DFT (r2SCAN) run on Li5YS4 (P2/m), (11-1) surface finished: surface energy = 0.44 J/m2
DFT (r2SCAN) run on monoclinic AgMg2InS4(11-2) surface (Cm) finished: surface energy = 0.53 J/m2
DFT (r2SCAN) run on orthorhombic BaZn2O3(011) surface (Immm) (remark: may be polar) finished: surface energy = 2.03 J/m2
r2SCAN+rVV10 run on trigonal InGa3Se4(01-17) surface (P3m1) (remark: may be polar) finished: surface energy = 0.72 J/m2